{"formula": "am-InGaZnO4", "case": "Zn atom (bonded to 4 O; 2.67 Å from the defect) at an O vacancy holding two H (charge +2; as one H on metal and a hydroxyl; the missing O was bonded to 3 In and 1 Zn; nearest metals In at 2.0 Å, In at 2.3 Å, In at 2.4 Å, Zn at 2.4 Å and Zn at 3.0 Å)", "xc": "HSE06 on r²SCAN geometries", "remark": "such values missed their lab check; a learned potential made the glass; the sign means little, as η is near 1", "⁶⁷Zn quadrupolar coupling constant C_Q [MHz]": 15.6}